Simulation summary

formula & space group & system & method & remark & result \\
\hline
single interstitial La atom in a-Ru₇₀Ta₃₀ & - & starting positions at the largest voids, after relaxation, mean over sites & r²SCAN & not checked against measurements; a learned potential made the glass & solution energy referenced to bulk La 1.12 eV; solution energy at the transition state of the lowest-barrier hop (bulk La reference) 3.50 eV \\
amorphous mixed oxide of indium, gallium and zinc in the atomic proportions 1:3:6 & - & O atom (neighbours Zn at 2.00 Å (which has 4 O), Zn at 2.04 Å (5 O), In at 2.28 Å (5 O), Zn at 2.37 Å (4 O), In at 2.53 Å (5 O); 2.25 Å from the defect) at an O vacancy with one H 2.8 Å away (charge 0; as H on metal; the missing O was bonded to 2 In, 1 Ga and 1 Zn; the metals nearest to the vacant site are In at 1.2 Å, Zn at 1.9 Å, Ga at 2.5 Å, In at 3.2 Å and Zn at 3.4 Å) & LAK on r²SCAN geometries & not checked against measurements; a learned potential made the glass; it may ionize in a larger cell; this form is never the stable one in HSE06 & one-third of the trace of the ¹⁷O hyperfine tensor -126 MHz; oxygen-17 principal hyperfine parameter A of smallest magnitude -114 MHz; ¹⁷O hyperfine principal value (intermediate in magnitude) -114 MHz; largest-magnitude principal component of the oxygen-17 hyperfine interaction -151 MHz \\
ZnO (zinc(II) oxide) & - & Na–S defect pair (Na_{Zn}–S_{O}), charge +3, C1 but nearly Cs symmetry, local vibrational mode: the 6th highest of 6 found about its light atoms, mostly of atoms other than the defect's S, in a phonon gap & r²SCAN & its lab check passed, but had no case like this; further local modes may be missing & Δω_harm (³²S → ³⁴S, defect S atom) -0.9 1/cm \\
α-cristobalite SiO₂(101) surface with 4.9 single silanol groups per nm² & - & band of the antisymmetric C-H stretch of CH3 bonded to C (12 modes per cell) at the reacting site after the step O-H* + Hf(OiPr)4 → O-Hf(OiPr)3* + iPrOH, cell area 1.6 nm² & r²SCAN+rVV10 & such values missed their lab check in r2SCAN+rVV10; the product may have lower forms & intensity-weighted band center in the harmonic approximation 3098 1/cm; anharmonic vibrational frequency in the Morse approximation 2970 1/cm; ω_harm (D in place of H) 2294 1/cm \\
gaseous As(OH)(OiPr)2 & - & name: hydroxydiisopropoxyarsine & ωB97X-D3(BJ) & - & Hirshfeld charge on As 0.45 e; Hirshfeld charge of the hydroxo ligand -0.14 e; least positive Hirshfeld charge on one isopropoxo ligand -0.15 e; most positive Hirshfeld charge on one isopropoxo ligand -0.14 e \\
Hhfac adsorbed on Ir(100) & - & Hhfac: hexafluoroacetylacetone (enol) & detailed balance with unit sticking on rev-vdW-DF2 & this method missed its lab check on binding energies & log10 of the thermal desorption rate constant k_des in s⁻¹ at 200 °C -6.0; log10 of the thermal desorption rate constant k_des in s⁻¹ at 300 °C -1.5; log10 of the thermal desorption rate constant k_des in s⁻¹ at 400 °C 1.6 \\
α-Ga2O3 (R-3c) with Al on 6.25% of the Ga sites (2.6×10²¹ cm⁻³) & - & periodic array of neutral dopants, at the undoped r2SCAN lattice, no spin-orbit coupling & HSE06 on r²SCAN geometries & not checked against measurements & no. of free carriers per dopant (host conduction or valence band) 0.00; calculated band gap of the pristine host 4.616 eV; calculated HOMO–LUMO gap of the doped supercell over the sampled k-points 4.673 eV \\
cubic OsSi (osmium monosilicide) & Pm-3m, cubic & freestanding 0.42 nm thick membrane with (111) surface orientation, made, 5-atomic-layer slab, Si termination on both surfaces, 300 K, current ∥ [10-1], atomic-sphere projection & r²SCAN & - & relative contribution of atomic layer 1 from the top (silicon) to the ballistic conductance 6.4 %; relative contribution of atomic layer 2 from the top (osmium) to the ballistic conductance 40.8 %; relative contribution of atomic layer 3 from the top (silicon) to the ballistic conductance 5.6 % \\
substitutional Rh at a site 1.8 Å below the Cu(100) surface & - & - & RPBE on rescaled rev-vdW-DF2 geometries & the same calculation in rev-vdW-DF2 missed its lab check on pure metals & Rh_Cu defect formation energy with chemical potentials from solid Rh and solid Cu 0.00 eV; impurity segregation energy, E(this site) − E(same site type 5.4 Å deep) 0.05 eV \\
dication [Bi(C₂H₈N₂)(OH)(H₂O)₄]²⁺ in water & - & distorted pentagonal bipyramidal, singlet, ligand bound by 2 amine N; ligand, in any protonation state: ethylenediamine & B3LYP-D4/C-PCM with no outer waters & - & max. harmonic vib. freq. 3844 1/cm \\
reaction Rh(CH2CHCHCH2)(Cp)* + O* → Rh(CH2CHCCH2)(Cp)* + OH* on Rh(111) precovered with 10.2 O per nm² & - & surface cell area 1.57 nm² & rev-vdW-DF2 & this method missed its lab check on clean surfaces' barriers; an adsorbate's ring lies on the surface, and has nearly left its metal; the barrier may be too high, as the path starts above the reactants' lowest state & activation energy relative to the separately adsorbed reactants 1.90 eV \\
amorphous InGaZnO₄ cooled from the melt at 270 K/ps & - & O atom (neighbours Ga at 1.80 Å (which has 4 O), Zn at 1.93 Å (4 O), In at 2.25 Å (6 O)), quenched, defect-free, sample ID 4, 1 eV broadening applied, energy calibrant: measured ZnO peak & LAK with a full core hole on r²SCAN geometries & such values missed their lab check; a learned potential made the glass & leading-edge position of the O K-edge XAS at σ_abs = 0.25 Mb 531.31 eV; O K-edge XAS centroid (528–548 eV) 538.57 eV; O K-edge NEXAFS peak position (1st of 2) 533.0 eV; E_peak (O K-edge XAS, 2nd of 2 peaks) 537.5 eV \\
diamond cubic Si & Fd-3m & Pt on Si's site next to S on Si's site, net spin 1 μB at charge +1 and 2 μB at charge 0 & DD-r²SCAN & the spin is unsure; such values missed their lab check & PL FWHM (0 K, electron capture, initial charge +1) 0.11 eV; emission FWHM at 0 K for hole capture in charge state 0 0.12 eV \\
alpha-Al2O3 & R-3c & interstitial Ir, charge -2, spin 1/2, about C1 symmetry, nucleus: O with 4 Al at 1.88 to 2.02 Å, 2.51 Å from the atom with the most spin & HSE & a lower, rearranged state exists & isotropic part of the ¹⁷O hyperfine tensor -125 MHz; anisotropic part b of the ¹⁷O hyperfine interaction (A∥ = a_iso + 2b) -13.7 MHz; ¹⁷O nuclear quadrupole coupling e²Qq/h 1.79 MHz; EFG asymmetry parameter η 0.13; local spin population from Voronoi analysis 0.108 electrons; net s-electron spin within the atom's projector augmented-wave sphere 0.014 electrons \\
GaN(10-10) terminated by Ga–NH₂ and N–H groups (one per surface Ga and N, respectively) & - & reaction N-GaCl2* + NH3 → N-GaCl(NH2)* + HCl (co-reactant's ligand exchange; following N-H* + GaCl3 → N-GaCl2* + HCl; the grafted Ga is bonded to one N and one NH2 of the surface), 0.99 nm² supercell & transition-state theory on RPBE//r²SCAN+rVV10 & r2SCAN+rVV10 missed its lab check on barriers; a higher saddle may lie on the way; the products lie above the transition state & log_10 r for barrier crossing from the gas phase (r in s⁻¹ per unoccupied site, p = 1 Torr, T = 100 °C) -9.7; log_10 r for barrier crossing from the gas phase (r in s⁻¹ per unoccupied site, p = 1 Torr, T = 200 °C) -7.3; log_10 r for barrier crossing from the gas phase (r in s⁻¹ per unoccupied site, p = 1 Torr, T = 300 °C) -5.7; log_10 r for barrier crossing from the gas phase (r in s⁻¹ per unoccupied site, p = 1 Torr, T = 400 °C) -4.6 \\
bare AlN (10-10) substrate & - & C atom (in C6H18N3Ti; bonded to 3 H and N; C-N 1.46 Å) of the adsorbed product of the step Ti(NMe2)4 → Ti(NMe2)3* + NMe2*, θ = 1.08 nm⁻² & PBEsol ΔSCF on r²SCAN+rVV10 geometries & its lab check passed, but had no case like this; the product may have lower forms & EB(C 1s) (adsorbate-free surface E_vac = 0, calibrated to one experimental line) 290.24 eV \\
InP (indium(III) phosphide) & - & Pt at the In position (Pt_{In}), total magnetic moment 3 μB for q = 0 and 2 μB for q = -1 & DD-r²SCAN & the spin is unsure; such values missed their lab check & Eem for electron capture at q = 0 (vertical, if radiative) 0.43 eV; vertical defect-to-conduction-band transition energy, initial charge -1 0.82 eV; vertical luminescence energy for valence-band hole capture, initial defect charge -1 0.66 eV; E_opt (vertical), hole photoionization to the valence band from charge 0 1.05 eV \\
amorphous ternary oxide containing gallium and zinc in a mole ratio of 1 to 1 & - & Zn atom (bonded to 4 O; to 5 O without the defect; 2.61 Å from the defect) at an O vacancy (charge +2; the missing O was bonded to 2 Ga and 2 Zn; nearest metals Ga at 1.8 Å, Ga at 2.0 Å, Zn at 2.1 Å, Zn at 2.6 Å and Zn at 3.4 Å) & HSE06 on r²SCAN geometries & such values missed their lab check; a learned potential made the glass & QCC C_Q for Zn-67 22.4 MHz \\
substitutional fluorine impurity (F_O) in amorphous In-Ga-Zn-O of composition In:Ga:Zn = 1:2:1 & - & averaged over sites & r²SCAN & a learned potential made the glass; not checked against measurements; a lower hop is often missed; one hop doesn't show how mobile it is & minimum single-hop activation energy for F migration, q = +1 1.74 eV \\
amorphous ternary oxide containing indium and gallium in a mole ratio of 2 to 1 & - & O atom (neighbours Ga at 1.92 Å (which has 5 O), In at 2.06 Å (6 O), In at 2.13 Å (6 O)), quenched, defect-free, sample ID 3, 1 eV broadening applied, energy calibrant: measured ZnO peak & r²SCAN with a full core hole & not checked against measurements; a learned potential made the glass & O K-edge absorption intensity at the top of peak 1 of 3 (as a cross section) 0.78 Mb; O K-edge absorption cross section at the 2nd of 3 peaks 0.79 Mb; O K-edge XAS peak height (absolute cross section, 3rd of 3 peaks) 0.49 Mb \\
a free-standing (111) film of 6 cation layers cut from polar orthorhombic (Pca21) ZrO2 & - & polar axis c, with 1 × (OH⁻ added on the positive face and H⁺ added on the negative face), doped with 1 Ti for Zr per 46 Å² cell, dopants in the outermost cation layer at the polarization's negative face & one-shot HSE06 on r²SCAN+rVV10 orbitals and geometries & not checked against measurements & energy to dissolve rutile TiO₂ in the host and precipitate monoclinic ZrO₂ 0.250 eV per Ti \\
hexagonal BN (boron nitride) & P6₃mc, hexagonal & wurtzite & GGA-PBEsol & - & cell length a 2.542 angstrom; cell length c 4.204 angstrom \\
TiCp(NMe2)3 adsorbed on bare C54-TiSi2(001) & - & molecular adsorption, coverage 0.64 nm⁻² & r²SCAN+rVV10 & partly dissociated, with a bond stretched by over 18%; the thin slab distorts; the surface is metastable, as it has a lower form; at best metastable, as a reacted form is lower in r2SCAN+rVV10; a bond of the surface opens & shortest adsorbate–surface Ti–Si distance 2.75 angstrom; shortest adsorbate–surface C–Ti distance 2.29 angstrom; shortest adsorbate–surface N–Ti distance 2.23 angstrom; largest change in d(Ti–C) from the free to the adsorbed molecule 2.355 angstrom; largest change in d(Ti–N) from the free to the adsorbed molecule 0.120 angstrom; largest change in d(C–N) from the free to the adsorbed molecule 0.032 angstrom \\
aq. H₂O₂ oxidation of Si(GeH₃)(SiH₃)(OH)-GeH₃ (Si-Ge bond, SiGe cluster model) & - & with 3 extra water molecules treated explicitly, 1 mol L⁻¹ etchant, oxidation via a multistep mechanism & r²SCAN-D4/SMD//B3LYP-D4 & this method missed its lab check; ωB97M-V's barriers for Ge and SiGe are far above those from measured etch rates & ΔG‡(25 °C, largest rise from reactants or any earlier minimum) 61.2 kJ mol⁻¹; log10 of the Eyring rate constant per bond (s⁻¹) at 25 °C and 1 M etchant 2.1 \\